Ba3Pt7Sn2 (C2/m), neutral C interstitial, 36-atom cell, from the pure elements / GGA-PBEsol / energy of formation 1.71 eV
Au1 Cu9 Pt2 (P4/mmm, #123), neutral antisite Cu on the Au sublattice (CuAu), 48-atom cell, from the pure elements / r²SCAN / energy of formation 0.35 eV
As3 Ga1 In6 P4 (Cm, #8), neutral vacancy on the As sublattice (VAs) (site 1 of 3), 28-atom cell, from the pure elements / PET-OMat-S (machine-learned potential) / energy of formation 2.28 eV
ordered LiSn0.5Ge0.5S2 (Cm, #8), neutral Sn self-interstitial (Sn_i), 32-atom cell, from the pure elements / r²SCAN / energy of formation 2.46 eV
Br1 Cs4 H3 (Pmmm, #47), neutral vacancy on the Cs sublattice (VCs) (site 1 of 3), 32-atom cell, from the pure elements / MACE-MPA-0 (machine-learned potential) / energy of formation 0.70 eV
Mg3Cd3S5Te (Cm), neutral S vacancy (site 5 of 5), 36-atom cell, from the pure elements / PET-OMat-S (machine-learned potential) / energy of formation 3.25 eV
Ba1 Pt1 Sr1 (P3m1, #156), neutral vacancy on the Sr sublattice (VSr), 27-atom cell, from the pure elements / r2SCAN+SOC (remark: doubtful: it includes the strain energy of another functional's geometry) / energy of formation 2.53 eV
SrHfPd2 (P4/mmm), neutral Sr-on-Pd antisite, 32-atom cell, from the pure elements / GGA-PBEsol / energy of formation 3.43 eV
Ca2 In1 Pd4 Sb3 (P-4m2, #115), neutral antisite In on the Sb sublattice (InSb) (4-fold site), 30-atom cell, from the pure elements / HSE (remark: doubtful: it includes the strain energy of another functional's geometry) / energy of formation 0.05 eV
In2NAs (P1), neutral As interstitial, 24-atom cell, from the pure elements / r2SCAN+D4 (remark: doubtful) / energy of formation 2.46 eV
Ca1 O4 Ru1 (I41, #80), neutral O self-interstitial (O_i), 24-atom cell, from the pure elements / MACE-MPA-0 (machine-learned potential) / energy of formation 0.04 eV
Cl4 Cs2 F2 Se1 (I4/mmm, #139), neutral vacancy on the Se sublattice (VSe), 36-atom cell, from the pure elements / MACE-MPA-0 (machine-learned potential) / energy of formation 6.27 eV
Au3InSnBi (R3), neutral Bi interstitial, 24-atom cell, from the pure elements / GGA-PBEsol (remark: doubtful: the cells may differ in a second way, such as a distortion that only some of them made, so their differences needn't come from the stated change) / energy of formation 0.05 eV
Fe2 Nb1 Pd9 (P4/mmm, #123), neutral interstitial B atom (B_i), 48-atom cell, from the pure elements / PET-OMat-S (machine-learned potential) (remark: not the ground state) / energy of formation 0.16 eV
Al1 Co1 Ir1 Mn1 (F-43m, #216), neutral vacancy on the Al sublattice (VAl), 32-atom cell, from the pure elements / DFT-LDA (remark: doubtful: it includes the strain energy of another functional's geometry) / energy of formation 4.24 eV
Cu4 Gd1 In1 (F-43m, #216), neutral vacancy on the In sublattice (VIn), 24-atom cell, from the pure elements / MACE-MPA-0 (machine-learned potential) / energy of formation 1.47 eV
MgScPtCu (F-43m), neutral Cu vacancy, 32-atom cell, from the pure elements / HSE (remark: doubtful: it includes the strain energy of another functional's geometry) / energy of formation 0.32 eV
Al1 Pd6 Ta1 (P4/mmm, #123), neutral antisite Ta on the Al sublattice (TaAl), 32-atom cell, from the pure elements / HSE (remark: doubtful: it includes the strain energy of another functional's geometry) / energy of formation 2.04 eV
ordered AlAs0.25Sb0.75 (I-42m, #121), neutral vacancy on the Al sublattice (VAl) (site 2 of 2), 32-atom cell, from the pure elements / PET-MAD-S 1.6+D3(BJ) (machine-learned potential) / energy of formation 3.07 eV
Al2 C2 Hf3 Ta1 (P3m1, #156), neutral C self-interstitial (C_i), 32-atom cell, from the pure elements / SevenNet-l3i5 (machine-learned potential) / energy of formation 0.00 eV
As5 Ga2 In4 P1 (P1, #1), neutral vacancy on the In sublattice (VIn) (site 2 of 4), 36-atom cell, from the pure elements / r2SCAN+D3(BJ) / energy of formation 4.08 eV
Mg1 S3 Zn2 (I-4m2, #119), neutral interstitial Cu atom (Cu_i), 30-atom cell, from the pure elements / GGA-PBEsol / energy of formation 2.68 eV
As7 Ga2 In5 (R3m, #160), neutral vacancy on the In sublattice (VIn) (site 2 of 5), 42-atom cell, from the pure elements / GGA-PBEsol (remark: doubtful: it relaxed to a cell whose proportions differ from the given one's by over 8%) / energy of formation 3.04 eV
Ba1 Hf4 S8 (R-3m, #166), neutral vacancy on the S sublattice (VS) (site 2 of 2), 26-atom cell, from the pure elements / GGA-PBEsol / energy of formation 4.21 eV